Computed values

formula & space group & theory & total magnetic moment per atom [μB per atom] \\
\hline
tetragonal CoNi6Al & P4/mmm, No. 123 & r2SCAN & 0.66 \\
monoclinic Zr4Co2In5 & P2/m, No. 10 & r2SCAN & 0.00 \\
huntite CaMg3(CO3)4 & - & r2SCAN+rVV10 & 0.00 \\
rhombohedral Rb2MnSn3O8 & R3m, No. 160 & HSE06 & 0.00 \\
triclinic SnV6O12 & P-1, No. 2 & r2SCAN+U & 0.42 \\
Fe6CoGe & R-3m & r2SCAN & 2.21 \\
TaRe & Pm-3m & r2SCAN & 0.00 \\
orthorhombic ZrTi2Bi & Cmcm, No. 63 & r2SCAN & 0.00 \\